Calculated properties

r²SCAN+rVV10 predicts that polar orthorhombic (Pca21) HfO2 with Ca on 3.12% of the cation sites and compensating vacancies on 1.56% of the O sites ((001) layer biaxially strained by +2%, one Hf31CaO63 quasirandom cell, no configurational averaging) has a volume per cation site of 34.23 Å³, a mean displacement of the anions along the polar axis from the cubic fluorite positions of 0.256 Å and an average in-plane normal stress, (σ_1 + σ_2)/2, tension positive of 8.4 GPa.
ωB97M-V/SMD//B3LYP-D4 predicts that the aqueous cleavage of the Si-O bond of Si(OH)F2-OSiH3 (a cluster model of SiO2) by water (helped by NH4⁺) (3 further explicit waters, etchant at 1 mol/L, associative path) (remark: this method missed its lab check) has a gas-phase electronic contribution to ΔG‡ at 25 °C of -10.8 kJ mol⁻¹, a continuum solvation contribution to ΔG‡ at 25 °C of -9.7 kJ mol⁻¹, a ZPE part of the Gibbs barrier (25 °C) of 11.7 kJ mol⁻¹, a thermal enthalpy term in the activation free energy at 25 °C of -4.2 kJ mol⁻¹ and an entropic contribution (−TΔS‡) to the Gibbs free energy of activation at 25 °C of 63.3 kJ mol⁻¹.
r2SCAN predicts that the Ge_Ti defect in dititanium nitride (Ti2N) in P4_2/mnm has an atomic magnetic moment of germanium of 0.0 μB, a relaxation volume of 2.4 Å³ and a shortest germanium-nitrogen distance of 2.06 Å.
LC-ωPBE-D3(BJ)/SMD//B3LYP-D4 gives the reaction of H3PO4(aq) with the low-k SiOCH model cluster Si(OSiH3)3-CH3 that cleaves the Si–C bond (3 additional explicit water molecules, 1 M etchant, direct pathway without adduct formation) (remark: this method missed its lab check; the change with temperature is unreliable) a log₁₀(k_TST/s⁻¹) per bond (80 °C, [etchant] = 1 M) of -17.0 and a log₁₀(k_TST/s⁻¹) per bond (160 °C, [etchant] = 1 M) of -13.6.
transition-state theory on rev-vdW-DF2//r²SCAN+rVV10 gives tricarbonyl(trimethylenemethane)ruthenium adsorbed on a full inhibitor layer of acetic acid (bound by AcOH → C2H3O2* + ½ H2; 7.6 per nm²), less one molecule per cell, on bare Ru(0001) (1.57 nm² cell, gas at 10 Pa) (remark: not checked against measurements; the inhibitors move aside, over an unknown barrier; with estimated vibrations) a log10 of the equilibrium fractional coverage of the molecular (non-dissociated) precursor state at 250 °C, ignoring its reactions of -11.4.
r²SCAN+rVV10 predicts that CH2/α-quartz SiO2(0001), geminal silanol density 9.7 nm⁻² (molecularly adsorbed at 0.70 per nm²) (remark: at best metastable, as a reacted form is lower in r2SCAN+rVV10) has a deformation energy of the substrate of 2.22 eV, an adsorbate distortion energy of 0.27 eV, an adsorbate-slab interaction energy, excluding deformation energies of -3.27 eV, a dispersion component of the adsorption energy from the nonlocal correlation functional of -0.16 eV, a ΔE_ZPE on adsorption of 0.29 eV and a highest harmonic vibrational frequency of the adsorbate of 3178 cm⁻¹.
ωB97X-D3(BJ) gives gaseous [(MgF2)2]⁻ (doublet, rearranged, anion of: magnesium difluoride dimer) a ZPE correction of 0.264 eV, a lowest harmonic vibrational frequency of 137 cm⁻¹ and a highest harmonic frequency of 700 cm⁻¹.
HSE06 gives an O vacancy with added F near the interface of amorphous SiO2 on amorphous InGaZnO4 (model 2) (0.5 Å into the amorphous InGaZnO4 from interface 1) (remark: one site in one model; includes a wider rearrangement of the stack; a lower structure may be missing; not checked against measurements) an E_bind (> 0 if bound) relative to interstitial F 5.4 Å into amorphous SiO2, E_F at VBM (a-InGaZnO4) of 1.78 eV, a binding energy of F relative to interstitial F at 5.4 Å into the amorphous SiO2, positive for bound, E_F at the a-InGaZnO4 midgap of 3.09 eV and an E_b(F) referenced to F interstitial 5.4 Å inside a-SiO2, bound > 0, E_F = E_C of a-InGaZnO4 of 3.75 eV.
ωB97M-V//r²SCAN+rVV10 predicts that NH2 on am-InGaZnO4 with a surface OH concentration of 6.9×10¹⁴ cm⁻² (molecularly adsorbed at 0.86 per nm²) (remark: not checked against measurements; one small patch, and a learned potential made the glass; the surface is metastable, as it has a lower form; a bond of the surface opens) has an adsorption energy, defined as E(adsorbate/surface) − E(surface) − E(free adsorbate) of -0.85 eV.
CCSD(T)//ωB97X-D3(BJ) gives the reaction SbOBr2(g) + e⁻ → SbBr2⁻(g) + O(g) (remark: not checked against measurements; a ground state's spin is unsure) a thermodynamic energy threshold E_thr at 0 K of 0.92 eV.
HSE06 on r²SCAN geometries predicts that an O vacancy holding one H (charge 0; with one electron trapped on metals) in amorphous phase of In-Ga-Zn-O with 2:1:1 cation stoichiometry (remark: not checked against measurements; a learned potential made the glass; such forms are almost never the stable ones; some sites may ionize in a larger cell; some sites ionize in HSE06) has a SD of the complete ESR hyperfine pattern from In, Ga and H (4-site average) of 136.7 mT, a total In, Ga and H hyperfine broadening of the ESR signal (1σ), lowest of 4 sites of 45.0 mT, a standard deviation σ of the entire electron paramagnetic resonance spectrum due to indium, gallium and hydrogen hyperfine splittings, largest of 4 sites of 271.2 mT and a 1σ spread over 4 sites in the rms width of the full EPR spectrum due to In, Ga and H hyperfine splittings of 95.6 mT.
LAK gives YRhGe in Pnma (DFT-r2SCAN optimised structure, b_0 < a_0 < c_0) a Sharvin conductance per unit area through the (111) plane of 0.354 ×10¹⁵ S/m².
RPBE//rev-vdW-DF2 gives the reaction Ta((CH3)3CN)(N(CH3)2)2* → Ta(N(CH3)2)2* + (CH3)3CN* on Si-terminated TaSi2(10-12) an E_a from the adsorbed reactant of 1.23 eV.
ωB97M-V//ωB97X-D3(BJ) predicts that the gas-phase ion-pair formation e⁻ + C3H6 → CH3CHCH⁺ (rearranged) + H⁻ + e⁻ (parent molecule: propene) (remark: not checked against measurements) has a thermodynamic energy threshold E_thr at 0 K of 11.14 eV.
PBEsol on rescaled r²SCAN geometries predicts that an isolated [010] nanowire with a diameter of 0.85 nm, made of titanium monosilicide (TiSi) in Pnma (14 atoms per unit cell, composition Ti7Si7) (remark: not checked against measurements) has a formation energy per atom relative to the parent bulk crystal at 0 K of 1.110 eV atom⁻¹ and a (E − E_bulk)/A at 0 K (A the nominal surface area) of 2.59 J/m2.
RPBE//rev-vdW-DF2 predicts that the decomposition of the HF adsorbate to F and H adatoms on mixed Ni/Si-terminated NiSi(111) (remark: not checked against measurements) has a reaction energy for separately adsorbed reactants and products of -2.01 eV.